| compound | case | method | remark | defect formation energy for electrons exchanged with the electrode Fermi level, with respect to O2 molecules [eV] |
|---|---|---|---|---|
| interstitial O in a stack of monoclinic HfO2(010) between TiN(001) electrodes with 7.5 extra O per nm² | in HfO2 (monoclinic), d = 9.9 Å from the outer electrode plane at interface 2, 9.4x10^13 cm^-2 | LAK | one site in one model; a lone defect's would differ; only one void was searched; not checked against measurements | -0.11 |